Calculated properties

Within r²SCAN, Mg<sub>2</sub>PtAl<sub>3</sub> (P6<sub>3</sub>/mmc) is found to have a N(E<sub>F</sub>) including spin-orbit coupling of 0.27 per eV per atom and an atomization energy per atom with SOC of 3.76 eV per atom. Within r2SCAN+U, Tl2MgV3F12 (C2/m) is found to have a N(E<sub>F</sub>) including spin-orbit coupling of 0.16 per eV per atom. Within r²SCAN, Hf2ZrC3 (Pnma) is found to have a N(E<sub>F</sub>) including spin-orbit coupling of 0.12 per eV per atom and an atomization energy per atom with SOC of 7.80 eV per atom. Ti<sub>6</sub>FeSn<sub>2</sub> (P-62m) was studied in r²SCAN, where its N(E<sub>F</sub>) including spin-orbit coupling equals 0.60 per eV per atom.